Simulation summary

Q: What does r2SCAN+U give for NpO(SO4) [C2/c]?
A: The 2p orbital population per O atom (occupied states) is 4.7 and the normalized first moment of the occupied O 2p projected density of states about the VBM is -4.00 eV.

Task: estimate the DFT (r2SCAN) result for HfPd5As [P4/mmm].
Answer: 5d orbital population per Hf atom (occupied states) 2.7, occupied Hf 5d band center relative to the Fermi level -3.74 eV, 4d orbital population per Pd atom (occupied states) 9.2, occupied Pd 4d band center relative to the Fermi level -3.74 eV, 4s orbital population per As atom (occupied states) 1.6 and occupied As 4s band center relative to the Fermi level -12.24 eV

Task: estimate the DFT (r2SCAN) result for ZrMnRuRh [F-43m].
Answer: 4d orbital population per Zr atom (occupied states) 2.9, occupied Zr 4d band center relative to the Fermi level -2.84 eV, 3d orbital population per Mn atom (occupied states) 5.5, occupied Mn 3d band center relative to the Fermi level -2.76 eV, 4d orbital population per Ru atom (occupied states) 7.6 and occupied Ru 4d band center relative to the Fermi level -2.08 eV

Q: What does r2SCAN+rVV10 give for C13H12O2 [P-1]?
A: The 2p orbital population per C atom (occupied states) is 2.8, the normalized first moment of the occupied C 2p projected density of states about the VBM is -4.81 eV, the 1s orbital population per H atom (occupied states) is 0.7, the normalized first moment of the occupied H 1s projected density of states about the VBM is -5.55 eV, the 2p orbital population per O atom (occupied states) is 4.7 and the normalized first moment of the occupied O 2p projected density of states about the VBM is -3.56 eV.